crystal  space group  system  functional  remark  result
MnFe2Pt2Ni5  P4/mmm, #123  -  r2SCAN meta-GGA  -  volume 12 Å³/atom
LiVIrAl  F-43m  -  PET-OMat-S+D3(BJ) (machine-learned potential)  -  shear modulus (Hill average) 93.72 GPa; Young's modulus (Hill average) 238.9 GPa; elastic constant C11 252.1 GPa; elastic constant C12 139.2 GPa; elastic constant C44 131.6 GPa; Poisson's ratio (Hill average) 0.275
Au2Sn3  P63/mmc, #194  -  DFT (PBEsol)  -  volume 24 Å³/atom
C6H5PO3  P21/m, #11  at 1 GPa  HSE06+D3  -  density 1.683 g/cm³; mean distance to the nearest neighbour 1.160 Å; mean distance from the P site to its 3 nearest neighbours 1.612 Å
Pb2Cd4SSe5  P3m1, #156  -  SOGGA11  -  volume 34 Å³/atom
KZr3O6  Cm  -  r2SCAN meta-GGA  -  formation energy -3.2 eV/atom
FrCsAu6Se4  C2/m, #12  +2.4% biaxial strain in (010), no Poisson relaxation  DFT (PBEsol)  doubtful  mean electron effective mass 0.33 m_e
HfNb2P  Cmcm, #63  -  DFT-LDA  -  density of states within about 0.2 eV of the Fermi level 0.465 states/eV per atom
NaTbO2  R-3m, #166  -  rMS-RPBEl  -  calculated band gap 0.9 eV
Hf3SSe3Te2  Cm, #8  -  rev-vdW-DF2  -  formation energy -1.2 eV/atom
Y2CoPt3Si4  P-4m2  -  v2-sregTM  -  density of states within about 0.2 eV of the Fermi level 0.425 states/eV per atom; spin polarisation near the Fermi level 9.85 %; largest spin moment on one atom 0.935 μB
In3Al2B3P8  P222, #16  +2% biaxial strain in (010), no Poisson relaxation  r2SCAN meta-GGA  -  mean electron effective mass 0.28 m_e
DyOF  R-3m  -  r2SCAN meta-GGA  -  volume 13 Å³/atom
Lu2TaNbN4O2  Pm, #6  -  MACE-MPA-0 (machine-learned potential)  -  lowest optical phonon at the zone centre (negative if imaginary) 59.55 cm⁻¹
BaYAgSe3  Cmcm  +1% biaxial strain in the (001) plane  HSE06 hybrid DFT  -  calculated band gap 2.2 eV
Pb2In2S3Po2  P-3m1, #164  -  HISS  -  calculated smallest direct gap 0.409 eV